DFT results

formula & space group & system & method & remark & result \\
\hline
baddeleyite-type hafnium dioxide & - & complex formed by Zr incorporated on the Hf sublattice and Nb incorporated on the Hf sublattice & HSE06 & - & (+1/0) level relative to the valence band maximum 3.75 eV; (+1/0) level's depth below the conduction band minimum 1.94 eV; (0/-1) level relative to the valence band maximum 4.49 eV; (0/-1) level's depth below the conduction band minimum 1.20 eV \\
Na2PtH6 & Fm-3m & interstitial Pt & DD-RSH-CAM & - & (+3/+2) level relative to the valence band maximum 1.48 eV; (+3/+2) level's depth below the conduction band minimum 4.58 eV; (+2/+1) level relative to the valence band maximum 2.96 eV; (+2/+1) level's depth below the conduction band minimum 3.10 eV; (+1/0) level relative to the valence band maximum 3.75 eV; (+1/0) level's depth below the conduction band minimum 2.31 eV \\
monoclinic zinc tungstate & - & Al incorporated on the Zn sublattice & HSE06 & further charges may be stable & (+1/0) level relative to the valence band maximum 3.99 eV; (+1/0) level's depth below the conduction band minimum 0.39 eV \\
pretulite (scandium orthophosphate) & - & Mg incorporated on the Sc sublattice & r²SCAN with HSE06 band edges & further charges may be stable & (0/-1) level relative to the valence band maximum 1.01 eV; (0/-1) level's depth below the conduction band minimum 5.68 eV \\
CaAl2Si2-type BaMg₂As₂ & P3̄m1 & Li incorporated on the Mg sublattice & r²SCAN+rVV10 with HSE06 band edges & further charges may be stable & (0/-1) level relative to the valence band maximum 0.16 eV; (0/-1) level's depth below the conduction band minimum 1.51 eV \\
argutite (germanium oxide) & - & complex formed by a vacancy on the Ge sublattice and Si incorporated on the Ge sublattice & PBE0 & Si_Ge–v_Ge(-4) may not be converged; Si_Ge–v_Ge can rearrange into a lower defect & (-3/-4) level relative to the valence band maximum 2.51 eV \\
pyrochlore scandium disilicate & Fd3̄m & vacancy on the O sublattice, site (0.43, 0.12, 0.12), multiplicity 48, Wyckoff letter f & DD-RSH-CAM & further charges may be stable & (+2/+1) level relative to the valence band maximum 5.08 eV; (+2/+1) level's depth below the conduction band minimum 2.17 eV; (+1/0) level relative to the valence band maximum 5.11 eV; (+1/0) level's depth below the conduction band minimum 2.14 eV \\
GaAlN2 & P3m1 & N on Ga's site & DD-RSH-CAM & - & (+2/+1) level relative to the valence band maximum 1.23 eV; (+2/+1) level's depth below the conduction band minimum 3.64 eV; (+1/0) level relative to the valence band maximum 2.49 eV; (+1/0) level's depth below the conduction band minimum 2.39 eV \\